Calculated properties

Within r2SCAN, orthorhombic Bi2SiO5 (Cmc21) is found to have an equilibrium morphology flatness of 1.02, a proportion of the equilibrium particle surface occupied by the dominant facet type of 52 %, a ⟨γ⟩_Wulff of 0.81 J/m² and a formation energy of a 5 nm nanoparticle of -1.888 eV/atom.

cubic ReTeS (F-43m) was studied in r2SCAN+rVV10, where its equilibrium morphology flatness equals 1, its crystal elongation from the Wulff construction equals 1 and its formation energy of a 5 nm nanoparticle equals -0.294 eV/atom.